DFT results

When a (001)-oriented surface of RhTaP (Pnma) (14.3 Å thick film) is calculated with PBEsol, the surface energy is 2.44 J/m^2.
When a (110)-oriented surface of W₃GeSi₅ (I4mm) (6.8 Å thick film) is calculated with optB88-vdW (remark: doubtful: it includes the strain energy of another functional's geometry), the surface energy is 2.18 J/m^2.
When a (101)-oriented surface of Mn₂BaGe₂ (I4/mmm) (7.7 Å thick film) is calculated with SevenNet-0 (machine-learned potential), the surface energy is 0.48 J/m^2.
When the (001) surface of Pt2Cu (Pnma) (16.2 Å film) is calculated with r2SCAN, the surface energy is 1.80 J/m^2.
We ran PBEsol on a (10-10)-oriented surface of Rh₃HfGe₂ (P6₃/mmc) (3.7 Å thick film) and found that its surface energy is 2.00 J/m^2.
We ran r2SCAN on the (100) surface of PbTe2 (I4/mcm) (10.3 Å film) and found that its surface energy is 0.29 J/m^2.
When a (110)-oriented surface of ZnCu₄La₅ (P4/mmm) (5.1 Å thick film) is calculated with r2SCAN, the surface energy is 0.82 J/m^2.
When a (110)-oriented surface of AuNi₂Pt₃ (P4/mmm) (3.9 Å thick film) is calculated with MACE-MPA-0 (machine-learned potential), the surface energy is 1.71 J/m^2.
We ran r2SCAN on the (001) surface of YPt4Ge (Pmma) (20.5 Å film) and found that its surface energy is 0.97 J/m^2.
When a (110)-oriented surface of CuPt₄ (I4/m) (12.9 Å thick film) is calculated with HSE06 (remark: doubtful: it includes the strain energy of another functional's geometry), the surface energy is 2.29 J/m^2.
When a (100)-oriented surface of In₂ZnGeN₄ (I-42m) (4.8 Å thick film) is calculated with PBEsol, the surface energy is 2.43 J/m^2.
We ran PET-OMat-S+D3(BJ) (machine-learned potential) on the (010) surface of Cs2Ge3Te5 (C2/m) (4.3 Å film) and found that its surface energy is 0.26 J/m^2.
When a (100)-oriented surface of Zn₂SiO₄ (zinc silicate) (I-42m) (9.4 Å thick film) is calculated with rigid-ion Morse (force field), the surface energy is 1.24 J/m^2.
When a (010)-oriented surface of Co₂Sc₇S₂ (Imm2) (20.3 Å thick film) is calculated with HSE12s (remark: doubtful: it includes the strain energy of another functional's geometry), the surface energy is 1.86 J/m^2.
When a (100)-oriented surface of B₂NP (P-4m2) (7.2 Å thick film) is calculated with r2SCAN, the surface energy is 1.37 J/m^2.
When a (001)-oriented surface of Ag₃Au₂ (Immm) (21.5 Å thick film) is calculated with MACE-MPA-0 (machine-learned potential), the surface energy is 0.84 J/m^2.
When a (10-10)-oriented surface of Al₃FeZr₃Si₂ (P-62m) (5.7 Å thick film) is calculated with r2SCAN, the surface energy is 1.65 J/m^2.
When the (110) surface of Ti4TaAl5 (P2/m) (5.2 Å film) is calculated with PBEsol, the surface energy is 2.27 J/m^2.
We ran r²SCAN+rVV10 on a (311)-oriented surface of L12 GaFe₃ (5.4 Å thick film) (remark: doubtful: it includes the strain energy of another functional's geometry) and found that its surface energy is 2.56 J/m^2.
We ran r2SCAN on a (100)-oriented surface of Cd₆SSe₄Te (C2) (6.5 Å thick film) and found that its surface energy is 0.38 J/m^2.
When the (001) surface of Ba2NiO4 (I4/mmm) (19.3 Å film) is calculated with r2SCAN, the surface energy is 0.34 J/m^2.
We ran HSEsol on the (001) surface of MnIr4 (I4/m) (7.6 Å film) (remark: not the ground state; doubtful: it includes the strain energy of another functional's geometry) and found that its surface energy is 3.19 J/m^2.
When the (100) surface of Sc2SbSe (Pnma) (10.2 Å film) is calculated with PBEsol, the surface energy is 1.31 J/m^2.
When a (11-20)-oriented surface of Al₄InN₂P₃ (R3m) (7.3 Å thick film) is calculated with SG4 (remark: doubtful: it includes the strain energy of another functional's geometry), the surface energy is 0.71 J/m^2.